r2SCAN+rVV10//rev-vdW-DF2 gives the reaction Rh(CH2CHCHCH2)* → Rh* + CH2CHCHCH2* on Rh(111) (remark: this method puts whole depositions too far uphill; the slab's lower magnetic state isn't used) a ΔE of reaction with adsorbates at infinite separation of 0.11 eV.

RPBE//rev-vdW-DF2 predicts that the reaction Ni(CH2CCH2)(Cp)* → Ni(Cp)* + CH2CCH2* on Ni-terminated δ-Ni2Si(100) (axes b < a < c) (remark: this method puts whole depositions too far uphill) has a ΔE of reaction with adsorbates at infinite separation of -0.29 eV.

rev-vdW-DF2//r2SCAN+rVV10 predicts that the reaction O-H* + Ru(tmm)(CO)3 → O-Ru(CO)3(tmm·H)* (Ru(tmm)(CO)3 = tricarbonyl(trimethylenemethane)ruthenium) on amorphous Al2O3 film surface with an areal OH density of 7.2/nm² (1.11 nm² of surface per supercell) (remark: not checked against measurements; one patch of a glass that a learned potential made; the slab has a lower form) has a ΔE_rxn (separated reactants → adsorbed products) of -0.29 eV.

rev-vdW-DF2//r2SCAN+rVV10 gives the reaction [C5H9O2]* + HfCp(NMe2)3 → NMe2* + [C5H9O2]Hf(C5H5)(NMe2)2* (HfCp(NMe2)3 = (cyclopentadienyl)tris(dimethylamido)hafnium) at a full inhibitor layer of pivalic acid (bound by tBuCOOH → C5H9O2* + ½ H2; 3.4 per nm²), less one molecule per cell, on bare Cu(111) (1.48 nm² cell) (remark: not checked against measurements; a product has no bond to the surface, and might desorb) a ΔE_rxn (separated reactants → adsorbed products) of -1.00 eV.

ωB97M-V//r2SCAN+rVV10 predicts that the reaction [C8H17O3P]H* + Ru(EtCp)2 → [C8H17O3P]Ru(EtCp)* + EtCpH (Ru(EtCp)2 = bis(ethylcyclopentadienyl)ruthenium) at a full inhibitor layer of octylphosphonic acid (bound by OctPO3H2 + OH* → PC8H18O3* + H2O; 0.7 per nm²) on methylated a-SiO2 slab modeling SiOCH, bearing 2.8 Si-CH3 groups and 1.4 OH groups per nm² (1.45 nm² of surface per supercell) (remark: not checked against measurements; one patch of a glass that a learned potential made; the slab may have a lower form) has a ΔE_rxn (separated reactants → adsorbed products) of 0.36 eV.

r2SCAN+rVV10 gives the reaction SiCl3* + H* → SiCl2* + HCl(g) (elimination from an adsorbed fragment; the group's Cl leaves with the other site's H, and its Si atom bonds to that site) at two bonded surface atoms (Ge-SiCl3 and Ge-H) on silicon (110) passivated with hydrogen except at the sites involved (simulation box cross-sectional area: 1.25 nm2) (remark: not checked against measurements) a ΔE_rxn (to separated products) of 2.36 eV, a reaction energy (to the adsorbed products, before desorption) of 2.17 eV and an E_des of the gas-phase product of 0.19 eV.

rev-vdW-DF2 gives the conversion of adsorbed MoHF5 and adsorbed hydrogen into adsorbed MoF5 and adsorbed H2 on Mo(110) (remark: this method puts whole depositions too far uphill) a ΔE of reaction with adsorbates at infinite separation of 0.17 eV.

HSE06-D3(BJ)//r2SCAN+rVV10 predicts that the ligand transfer F* + SOCl2 → Cl* + SOFCl, which hands Cl to a top Zn atom (originally bonded to 4 F and 1 O) on fluorinated wurtzite ZnO (10-10) surface with an F coverage of 11.9 nm⁻² (periodic surface cell, 1.34 nm² in area) (remark: not checked against measurements; the product has a lower form; the surface is metastable, as it has a lower form) has a ΔE_rxn (separated reactants → separated products) of 0.35 eV and a desorption energy of the volatile product of 0.57 eV.

RPBE//rev-vdW-DF2 predicts that the reaction Al(CH3CH(CH3)O)(N(CH3)2)* → Al(N(CH3)2)* + CH3CH(CH3)O* on Al-terminated Al3Ti(110) (remark: this method puts whole depositions too far uphill) has a ΔE of reaction with adsorbates at infinite separation of 0.67 eV.

rev-vdW-DF2 on r2SCAN+rVV10 geometries gives the reaction Hf-O + CH3OH → Hf-OCH3 + H-O of one molecule with one Hf-O bond in HfO2 (amorphous) (attack at the Hf of one HfO7 unit, on a typical 2.17 Å bond whose leaving O is shared by 4 Hf at 101°, 106° and 130° to it) (remark: the same calculation in r2SCAN+rVV10 missed its lab check on reaction energies; a learned potential made the glass; other bonds change too; the search is unsure in glasses with a metal; the attacked bond doesn't fully break) a ΔE_rxn (vs. free molecule + empty glass, negative = favourable) of 3.12 eV.

optB88-vdW//rev-vdW-DF2 gives the reaction cyclo[C(C(C)(CH3))CHCHC(CH2)CHCH]* + O* → cyclo[C(C(C)(CH2))CHCHC(CH2)CHCH]* + OH* on Ru(0001) (remark: not checked against measurements) a ΔE of reaction with adsorbates at infinite separation of 0.81 eV.

rev-vdW-DF2 gives splitting of chemisorbed C2H5 into adsorbed CH3CH and a hydrogen adatom on Si-terminated C54-type TiSi2(111) (remark: not checked against measurements) a ΔE of reaction with adsorbates at infinite separation of 0.36 eV.

rev-vdW-DF2 gives the reaction MoO(NH)(OH)Cl* → MoO(NH)Cl* + OH* on Mo/N-terminated β-Mo2N(001) (remark: this method puts whole depositions too far uphill) a ΔE of reaction with adsorbates at infinite separation of 0.88 eV.

optB88-vdW//rev-vdW-DF2 predicts that the reaction CO* → C* + O* on Ir(111) (remark: not checked against measurements) has a ΔE of reaction with adsorbates at infinite separation of 1.36 eV.

optB88-vdW//rev-vdW-DF2 gives Al(N(CH3)2)3* + TaF5* → Al(N(CH3)2)3F* + TaF4* on the Al-terminated Al3Ta(110) surface (remark: this method puts whole depositions too far uphill) a ΔE of reaction with adsorbates at infinite separation of -0.06 eV.

rev-vdW-DF2//r2SCAN+rVV10 gives the reaction MoO2Br2 → MoO2Br* + Br* at a full inhibitor layer of acetylacetone (enol) (bound by Hacac → C5H7O2* + ½ H2; 3.4 per nm²) on TiN (100), bare (1.78 nm² of surface per supercell) (remark: not checked against measurements) a ΔE_rxn (separated reactants → adsorbed products) of -0.34 eV.

rev-vdW-DF2//r2SCAN+rVV10 gives the reaction N-H* + MoO2Cl2 → N-MoO2Cl* + HCl at a full inhibitor layer of CF3C2H4SH (bound by CF3C2H4SH + NH2* → C3H4SF3* + NH3; 3.4 per nm²) on amorphous Si3N4 with 4.3 NH2 and 4.3 NH per nm² (1.16 nm² cell) (remark: not checked against measurements; its edge-sharing tetrahedra may be unusually reactive; one patch of a glass that a learned potential made; the separated products may be too high; the slab has a lower form) a ΔE_rxn (separated reactants → separated products) of 1.03 eV.

ωB97M-V//r2SCAN+rVV10 predicts that the reaction OH* + CF3COOH → O2CCF3* + H2O (surface group's replacement) on hydroxylated m-ZrO2(-111) (4.5 bridging OH nm⁻²) (slab model with a 1.33 nm² lateral cell) (remark: not checked against measurements) has an energy of reaction from isolated reactants to isolated products, at the best site identified of -1.37 eV.

rev-vdW-DF2 gives dissociation of adsorbed AlH3Br into adsorbed AlH2Br and an adsorbed H atom on Al-terminated γ-TiAl(110) (remark: this method puts whole depositions too far uphill; a bond is so stretched that an adsorbate may be little more than its pieces) a ΔE of reaction with adsorbates at infinite separation of -0.30 eV.

rev-vdW-DF2//r2SCAN+rVV10 predicts that the reaction Mo(CO)6 → Mo(CO)5* + CO* at a full inhibitor layer of aniline (bound by aniline → C6H6N* + ½ H2; 2.0 per nm²), less one molecule per cell, on bare W(110) slab (1.48 nm² of surface per supercell) (remark: not checked against measurements; other bonds change too) has a ΔE_rxn (separated reactants → adsorbed products) of -5.60 eV.

RPBE//rev-vdW-DF2 gives IrH(PF3)2* dissociation to Ir(PF3)2* + H* on the IrAl(110) surface exposing both Al and Ir (remark: this method puts whole depositions too far uphill) a ΔE of reaction with adsorbates at infinite separation of -0.14 eV.

r2SCAN+rVV10//rev-vdW-DF2 gives the reaction Mo((CH3)3CN)2(N(CH3)2)2* → Mo((CH3)3CN)2(N(CH3)2)* + N(CH3)2* on Si-terminated hexagonal MoSi2(10-11) (remark: this method puts whole depositions too far uphill) a ΔE of reaction with adsorbates at infinite separation of -1.88 eV.

rev-vdW-DF2 gives the reaction CHC* → C2* + H* on Si-terminated PtSi(011) (axes b < a < c) (remark: not checked against measurements) a ΔE of reaction with adsorbates at infinite separation of 0.89 eV.

HSE06-D3(BJ)//r2SCAN+rVV10 predicts that the reaction SiH2Cl2(g) → SiH2Cl* + Cl* (dissociative adsorption; the two halves go to facing atoms of two dimer rows) at whichever two nearby dimer atoms give the lowest path (bare Si and bare Si) on clean Si(001)-2×1 with a lateral cell of four dimers (slab model with a 1.18 nm² lateral cell) (remark: not checked against measurements; a state with two lone dangling bonds may have a lower, spin-polarized form; its electronic state is in doubt) has a product energy referenced to the separated reactants of -2.19 eV.